Formula & Symmetry & System & Functional & Remark & Result \\
\hline
Nb$_{2}$RuAl$_{3}$ & P6$_{3}$/mmc, #194 & - & HSE12s+SOC & - & theoretical band gap 0.0 eV \\
YPt$_{2}$Sn & Fm-3m, #225 & - & DFT-PBEsol & - & formation energy from the elements -0.9 eV atom⁻¹ \\
LaPdGe & P6$_{3}$/mmc, #194 & - & DFT-PBEsol & doubtful & resistivity ρ at 300 K 112 μΩ cm \\
ScAuCu & Cmcm, #63 & - & DFT-r2SCAN & - & volumetric mass density 9.804 g/cm3; avg. NN distance r$_{NN}$ 2.691 Å; length of lattice vector a 4.287 Å; unit-cell parameter b 9.223 Å; cell length c 5.234 Å; Au-site bond length averaged over the 11 nearest neighbours 2.829 Å \\
MgCd$_{2}$Zn$_{4}$O$_{7}$ & Cm, #8 & -1% biaxial strain parallel to (001) & DFT-PBEsol & without LO-TO splitting & ω$_{max}$(Γ) 528 cm-1 \\
LaCuSnS$_{3}$ & P2$_{1}$/m, #11 & - & SevenNet-l3i5 (machine-learned potential) & doubtful: it relaxed to a cell whose proportions differ from the given one's by over 8%; without LO-TO splitting & ω$_{max}$(Γ) 281 cm-1 \\
Sr2GeSiN4 & I-4 & - & PET-OMAD-S+D3(BJ) (machine-learned potential) & - & elastic stiffness constant C$_{44}$ 73.25 GPa; Poisson's ratio from the Hill-averaged bulk and shear moduli 0.291; speed of sound (longitudinal, polycrystalline) 6.380 km s⁻¹; transverse wave speed c$_{T}$ in a polycrystalline solid 3.466 km s⁻¹; θ$_{D}$ from the mean sound velocity 487.0 K \\
CsLiTeCl6 & P312 & - & r2SCAN+D4 & - & formation energy from the elements -1.4 eV atom⁻¹ \\